First-principles data

We ran r2SCAN+rVV10 on C16H24MnN6O10S4 (P-1, triclinic) and found that its effective electron mass at 13° to the [1−10] direction is 10 m0 and its effective electron mass at 9° to the [110] direction is 14 m0.